Formula, Symmetry, Functional, Remark, Energy of mixing from In3ScO6 and La3ScO6 in the R3 structure [meV/atom]
La2InScO6, R3, DFT-LDA, doubtful: it includes the strain energy of another functional's geometry, -79.80